{"compound": "SnHf₂N MAX phase", "method": "PBEsol", "ρph(300 K) along the most conductive axis [uOhm cm]": 11.76, "maximum-to-minimum directional resistivity ratio": 3.12, "Ziman resistivity ρe-ph at T = 77 K [uOhm cm]": 2.29, "phonon-limited temperature coefficient of resistivity α (300 K) [% per K]": 0.39, "electron mean free time in the Drude model at room temperature [fs]": 10.4, "plasma frequency (PBEsol) [eV]": 5.57}
{"compound": "ZrIn2", "space_group": "Cmmm", "method": "PBEsol", "ρph(300 K) along the most conductive axis [uOhm cm]": 17.56, "maximum-to-minimum directional resistivity ratio": 1.88, "Ziman resistivity ρe-ph at T = 77 K [uOhm cm]": 3.71, "phonon-limited temperature coefficient of resistivity α (300 K) [% per K]": 0.35, "electron mean free time in the Drude model at room temperature [fs]": 16.7, "plasma frequency (PBEsol) [eV]": 3.71}
{"compound": "PdLiH", "space_group": "P4/mmm", "method": "r²SCAN", "ρph(300 K) along the most conductive axis [uOhm cm]": 8.32, "maximum-to-minimum directional resistivity ratio": 1.49, "ρph(77 K) from Ziman's formula with r2SCAN [uOhm cm]": 0.76, "r2SCAN phonon-limited TCR at room temperature [% per K]": 0.504, "τ_Drude (300 K, r2SCAN) [fs]": 13.3, "ħω_p (r²SCAN) [eV]": 5.87}
{"compound": "In₂CdZr", "space_group": "P4/mmm", "method": "PBEsol", "ρph(300 K) along the most conductive axis [uOhm cm]": 8.21, "maximum-to-minimum directional resistivity ratio": 1.12, "Ziman resistivity ρe-ph at T = 77 K [uOhm cm]": 1.53, "phonon-limited temperature coefficient of resistivity α (300 K) [% per K]": 0.354, "electron mean free time in the Drude model at room temperature [fs]": 20.9, "plasma frequency (PBEsol) [eV]": 5.15}
{"compound": "Lu2PI2", "space_group": "P-3m1", "method": "r²SCAN", "ρph(300 K) along the most conductive axis [uOhm cm]": 23.01, "maximum-to-minimum directional resistivity ratio": 47.38, "ρph(77 K) from Ziman's formula with r2SCAN [uOhm cm]": 6.38, "r2SCAN phonon-limited TCR at room temperature [% per K]": 0.36, "τ_Drude (300 K, r2SCAN) [fs]": 13.8, "ħω_p (r²SCAN) [eV]": 3.22}
{"compound": "Bi₂CoZr₆", "space_group": "P6̄2m", "method": "PBEsol", "ρph(300 K) along the most conductive axis [uOhm cm]": 29.85, "maximum-to-minimum directional resistivity ratio": 4.68, "Ziman resistivity ρe-ph at T = 77 K [uOhm cm]": 11.19, "phonon-limited temperature coefficient of resistivity α (300 K) [% per K]": 0.35, "electron mean free time in the Drude model at room temperature [fs]": 8.2, "plasma frequency (PBEsol) [eV]": 3.08}
{"compound": "InPt₅P", "space_group": "P4/mmm", "method": "PBEsol", "ρph(300 K) along the most conductive axis [uOhm cm]": 12.87, "maximum-to-minimum directional resistivity ratio": 1.41, "Ziman resistivity ρe-ph at T = 77 K [uOhm cm]": 3.05, "phonon-limited temperature coefficient of resistivity α (300 K) [% per K]": 0.35, "electron mean free time in the Drude model at room temperature [fs]": 27.1, "plasma frequency (PBEsol) [eV]": 3.37}
{"compound": "SrBaNa₃N", "space_group": "R3m", "method": "r²SCAN", "ρph(300 K) along the most conductive axis [uOhm cm]": 7.03, "maximum-to-minimum directional resistivity ratio": 22.07, "ρph(77 K) from Ziman's formula with r2SCAN [uOhm cm]": 2.05, "r2SCAN phonon-limited TCR at room temperature [% per K]": 0.351, "τ_Drude (300 K, r2SCAN) [fs]": 31.2, "ħω_p (r²SCAN) [eV]": 3.90}
{"compound": "NaBi", "space_group": "P4/mmm", "method": "PBEsol", "ρph(300 K) along the most conductive axis [uOhm cm]": 19.42, "maximum-to-minimum directional resistivity ratio": 2.65, "Ziman resistivity ρe-ph at T = 77 K [uOhm cm]": 6.01, "phonon-limited temperature coefficient of resistivity α (300 K) [% per K]": 0.34, "electron mean free time in the Drude model at room temperature [fs]": 3.8, "plasma frequency (PBEsol) [eV]": 7.28}
{"compound": "K5Li5Sb2", "space_group": "P3m1", "method": "r²SCAN", "ρph(300 K) along the most conductive axis [uOhm cm]": 8.56, "maximum-to-minimum directional resistivity ratio": 18.03, "ρph(77 K) from Ziman's formula with r2SCAN [uOhm cm]": 2.76, "r2SCAN phonon-limited TCR at room temperature [% per K]": 0.344, "τ_Drude (300 K, r2SCAN) [fs]": 52.9, "ħω_p (r²SCAN) [eV]": 2.72}
{"compound": "CsCl-type ZnY", "method": "PBEsol", "ρph(300 K) along the most conductive axis [uOhm cm]": 60.03, "maximum-to-minimum directional resistivity ratio": 1.00, "Ziman resistivity ρe-ph at T = 77 K [uOhm cm]": 11.12, "phonon-limited temperature coefficient of resistivity α (300 K) [% per K]": 0.35, "electron mean free time in the Drude model at room temperature [fs]": 4.8, "plasma frequency (PBEsol) [eV]": 4.14}
{"compound": "Zr₂Si₃", "space_group": "Pmmn", "method": "r²SCAN", "ρph(300 K) along the most conductive axis [uOhm cm]": 16.56, "maximum-to-minimum directional resistivity ratio": 2.58, "ρph(77 K) from Ziman's formula with r2SCAN [uOhm cm]": 1.94, "r2SCAN phonon-limited TCR at room temperature [% per K]": 0.404, "τ_Drude (300 K, r2SCAN) [fs]": 15.8, "ħω_p (r²SCAN) [eV]": 3.78}
{"compound": "KBa2Ge2Cl", "space_group": "Cmmm", "method": "PBEsol", "ρph(300 K) along the most conductive axis [uOhm cm]": 36.24, "maximum-to-minimum directional resistivity ratio": 19.14, "Ziman resistivity ρe-ph at T = 77 K [uOhm cm]": 13.12, "phonon-limited temperature coefficient of resistivity α (300 K) [% per K]": 0.35, "electron mean free time in the Drude model at room temperature [fs]": 18.2, "plasma frequency (PBEsol) [eV]": 1.99}
{"compound": "Cu₂Sb (dicopper antimonide)", "space_group": "P4/nmm", "method": "r²SCAN", "ρph(300 K) along the most conductive axis [uOhm cm]": 8.81, "maximum-to-minimum directional resistivity ratio": 1.27, "ρph(77 K) from Ziman's formula with r2SCAN [uOhm cm]": 1.83, "r2SCAN phonon-limited TCR at room temperature [% per K]": 0.35, "τ_Drude (300 K, r2SCAN) [fs]": 12.1, "ħω_p (r²SCAN) [eV]": 6.53}
{"compound": "AlRh₂Li", "space_group": "Fm3̄m", "method": "PBEsol", "ρph(300 K) along the most conductive axis [uOhm cm]": 6.83, "maximum-to-minimum directional resistivity ratio": 1.00, "Ziman resistivity ρe-ph at T = 77 K [uOhm cm]": 1.06, "phonon-limited temperature coefficient of resistivity α (300 K) [% per K]": 0.37, "electron mean free time in the Drude model at room temperature [fs]": 12.4, "plasma frequency (PBEsol) [eV]": 7.60}
{"compound": "PbPt", "space_group": "P6₃/mmc", "method": "PBEsol", "ρph(300 K) along the most conductive axis [uOhm cm]": 12.85, "maximum-to-minimum directional resistivity ratio": 2.11, "Ziman resistivity ρe-ph at T = 77 K [uOhm cm]": 3.51, "phonon-limited temperature coefficient of resistivity α (300 K) [% per K]": 0.34, "electron mean free time in the Drude model at room temperature [fs]": 6.9, "plasma frequency (PBEsol) [eV]": 6.75}